Simulation summary

r²SCAN on r²SCAN+rVV10 geometries gives a Pca2_1 Hf0.5Zr0.5O2 (011) slab in vacuum (8 cation layers) (1 O²⁻ per 75 Å² in excess on the positive surface with an equal deficit on the negative surface, 1×2 cell, Hf and Zr occupying alternate planes, polar along c) (remark: not checked against measurements; rough, as the bare film leaves this phase) an energy change from the bare film (per pair of charges put on the faces, negative if favorable) of 2.358 eV. transition-state theory on HSE06-D3(BJ)//r²SCAN+rVV10 with a CCSD(T) cluster correction gives the etch step (*Si)SiCl3 → *SiCl + SiCl2(g) (SiCl2 leaving; once the site has reacted with 2 HCl) on Si(111) terminated with one H per outermost Si atom (surface unit cell of 1.15 nm²) (remark: r2SCAN+rVV10 missed its lab check on barriers) a log10 of the rate constant of crossing the barrier in s⁻¹ (25 °C) of -21.8, a log10 of the rate constant of crossing the barrier in s⁻¹ (250 °C) of -6.7 and a log10 of the rate constant of crossing the barrier in s⁻¹ (600 °C) of 1.3. RPBE//r²SCAN+rVV10 predicts that the reaction HI(g) → I(surface) + 1/2 H2(g) on NiSi(010) (Pnma, b < a and b < c) with 10.6 I atoms per nm² adsorbed on the clean surface (surface unit cell of 1.13 nm²) (remark: not checked against measurements; a rebuilt layer, which a real surface needn't reach; the starting surface has a lower form) has a mean reaction energy (from zero up to this coverage) of -0.45 eV. r²SCAN+rVV10 predicts that MeOH adsorbed on fluorinated monoclinic ZrO2(-111), with 18.0 F per nm² (molecular adsorption, coverage 0.75 nm⁻²) (remark: the surface is metastable, as it has a lower form; a bond of the surface opens) has a shortest bond from adsorbate O to surface Zr of 2.27 Å, a shortest hydrogen bond (O-H···F, from the adsorbate's H to the acceptor) of 1.61 Å, a largest change in C-O bond length on adsorption of 0.031 Å, a largest change in O-H bond length on adsorption of 0.021 Å and a largest change in C-H bond length on adsorption of -0.011 Å. HSE06-D3//r²SCAN+rVV10 gives SiMe2(NMe2)2 adsorbed on amorphous Al2O3 with 7.2 OH per nm² (coverage 0.90 per nm², intact) (remark: not checked against measurements; one small patch, and a learned potential made the glass; the surface is metastable, as it has a lower form) an adsorption energy (negative if bound) of -1.40 eV. r2SCAN gives Cl(i) in AlNi (space group Pm-3m) (Cl absorbed from Cl2 gas into its preferred site, coordinated to 2 Ni and 2 Al) (remark: not checked against measurements; the small cell strains the interstitial, raising its energy) a solution energy (without zero-point energy) of 5.75 eV and a solution energy (with zero-point energy) of 5.80 eV. r²SCAN with HSE06 band edges predicts that W on Zn's site in zinc-blende ZnSe (space group F-43m) (in the growth that favours it most, with chemical potentials relative to the elements of 0 eV for W and -0.79 eV for Zn) (remark: not checked against measurements) has a formation energy with Fermi level at valence band top (charge +2) of 0.93 eV, a formation energy with Fermi level at valence band top (charge +1) of 2.19 eV, a formation energy with Fermi level at valence band top (charge 0) of 4.17 eV, a formation energy with Fermi level at valence band top (charge -1) of 7.14 eV and a formation energy with Fermi level in mid gap of 3.35 eV. LDA gives oxygen-deficient Dy-doped rutile TiO2 (2 Ti-site Dy and 1 O vacancy in 12 f.u.) (stress-free P1 cell, most stable atomic arrangement found, axes from the ideal rutile unit cell (a ≤ b)) (remark: the same calculation in r2SCAN+rVV10 missed its lab check; the rutile cell is partly reconstructed; the rutile cell can't hold a distortion that may lower it; the cell is polar, so this may be a frozen ferroelectric's response; undoped rutile TiO2 comes out much too soft) a soft-mode frequency along a of 223 cm-1, a soft-mode frequency along b of 278 cm-1, a soft-mode frequency along c of 49 cm-1, a soft-mode share of the ionic permittivity along a of 0.07, a soft-mode share of the ionic permittivity along b of 0.12 and a soft-mode share of the ionic permittivity along c of 0.61. PBEsol gives Cl-for-Al substitution at the CSL interface of RuAl(110) and WC-type TaN(0001) (Ta-terminated) (1.51 nm² of interface per solute atom, surface cell ratio 6:10, relative rotation 24.7°, residual TaN strain 1.6% / -0.5%) (remark: not checked against measurements; an idealized interface, with no sites tried inside the TaN) a segregation energy from a substitutional site in bulk RuAl (negative if bound) (most stable site) of -1.46 eV. ωB97M-V//r²SCAN+rVV10 predicts that the reaction Ge2H6 → GeH3* + GeH3* (opening one of the surface's Si-O bonds) on SiO2 (amorphous, dried, strained exposed Si, 1.4 free OH/nm²) (1.45 nm² surface unit cell) (remark: r2SCAN+rVV10 missed its lab check on barriers; one patch of a glass that a learned potential made; the slab has a lower form) has an activation barrier (from the adsorbed state) of 1.40 eV and a transition-state energy (relative to the separated reactants) of 0.81 eV. B3LYP-D4/C-PCM with no outer waters predicts that aqueous [VO2F2(OH)]²⁻ (trigonal bipyramidal, singlet) has a O-H bond length of the most positive H of 0.969 Å, a zero-point energy of 60.2 kJ/mol and a coordination number of V of 5. ωB97M-V//ωB97X-D3(BJ) predicts that the reactant complex of the gas-phase ligand exchange Ta(CH3)3Cl2 + AlH3 → TaH(CH3)3Cl + AlH2Cl (singlet) (remark: not checked against measurements) has an enthalpy at 298 K relative to the separated reactants of -69.5 kJ/mol.